Calculated properties

AlInO3 in R-3 was studied in HSE06 hybrid DFT, where its ΔEf equals -2.3 eV/atom.
Within r2SCAN meta-GGA, Ag7AsSe2S4 in P213 is found to have a ΔEf of -0.2 eV/atom.
Within r2SCAN meta-GGA, rutile-type ZrO2 is found to have a ΔEf of -3.7 eV/atom. Experimentally, ZrO2 (monoclinic, P21/c) has a formation enthalpy of -1100.6 kJ/mol (298 K).
CrB-type CoY in Cmcm was studied in r2SCAN meta-GGA, where its ΔEf equals -0.1 eV/atom.
Within r2SCAN meta-GGA, Y4Ba3O9 in R3 is found to have a ΔEf of -3.5 eV/atom.
Ag10CaK in P6/mmm was studied in r2SCAN meta-GGA, where its ΔEf equals -0.1 eV/atom.
SnSe2 in R-3m was studied in r²SCAN+rVV10, where its ΔEf equals -0.4 eV/atom. In experiments on SnSe2 (P-3m1), the formation enthalpy is -124.7 kJ/mol (298 K).
Within r2SCAN meta-GGA, Sn4Ca4Te7Se in P4mm is found to have a ΔEf of -1.1 eV/atom.
Al4Cu4Si7P12Se4 in P-4 was studied in HSE06 hybrid DFT, where its ΔEf equals -0.5 eV/atom.
Sc2LaBaTlS6 in Cc was studied in r2SCAN meta-GGA, where its ΔEf equals -2.1 eV/atom.
Mo2CuIn8 in P4/mmm was studied in r2SCAN meta-GGA, where its ΔEf equals 0.0 eV/atom.
TiHf2O3 in P-62m was studied in HSE06 hybrid DFT, where its ΔEf equals -2.6 eV/atom.
CaSi2Se2 in P-3m1 was studied in r²SCAN+rVV10, where its ΔEf equals -1.0 eV/atom.
Bi5LaO9 in Cm was studied in r²SCAN+rVV10, where its ΔEf equals -1.7 eV/atom.
ReWTa2 in P4/nmm was studied in r2SCAN meta-GGA, where its ΔEf equals -0.3 eV/atom.
Within r2SCAN meta-GGA, Sc4SbSeI4 in P2/m is found to have a ΔEf of -1.4 eV/atom.
Within r2SCAN meta-GGA, Zr4LiN5 in I4/m is found to have a ΔEf of -1.8 eV/atom.
Within HSE06 hybrid DFT, MoGeAs in Cm is found to have a ΔEf of -0.2 eV/atom.
Within HSE06 hybrid DFT, ZnSiO3 ilmenite is found to have a ΔEf of -2.3 eV/atom. Measurements on ZnSiO3 (phase not stated) find a formation enthalpy of -1260 kJ/mol (298 K).
TiGe3Se6 in R3 was studied in r²SCAN+rVV10, where its ΔEf equals -0.5 eV/atom.
Within r²SCANh, Nb3LaO6 in P6322 is found to have a ΔEf of -3.0 eV/atom.
Within r²SCAN+rVV10, Be2Si2C3 in I-4m2 is found to have a ΔEf of -0.1 eV/atom.
BeCs2GeTe4 in C2/c was studied in r²SCAN+rVV10, where its ΔEf equals -0.7 eV/atom.
AlFe4Si3 in P4/mmm was studied in r2SCAN meta-GGA, where its ΔEf equals -0.3 eV/atom.
LaAg8Zn4 in I4/mmm was studied in r2SCAN meta-GGA, where its ΔEf equals -0.2 eV/atom.
LuSb3O6 in Pc was studied in r2SCAN meta-GGA, where its ΔEf equals -1.9 eV/atom.
Within r2SCAN meta-GGA, PdLi2H4 in Cmce is found to have a ΔEf of -0.3 eV/atom.
Within r²SCAN+U, MoZnO2 in P42/mmc is found to have a ΔEf of -1.5 eV/atom.
Within r2SCAN meta-GGA, Na3PO4 in I-42m is found to have a ΔEf of -2.3 eV/atom. In the lab, Na3PO4 (tetragonal, P-421c) shows a formation enthalpy of -1917 kJ/mol (298 K).
Within r²SCAN+rVV10, Ag2SnTeS2 in Imm2 is found to have a ΔEf of -0.2 eV/atom.
Within r2SCAN meta-GGA, Al7Mg5O16 in P2/m is found to have a ΔEf of -3.1 eV/atom.
Within r2SCAN meta-GGA, BiSe in Fm-3m is found to have a ΔEf of -0.1 eV/atom. When BiSe (P-3m1) is measured, the formation enthalpy is -0.249 eV/atom (298.15 K, direct synthesis calorimetry).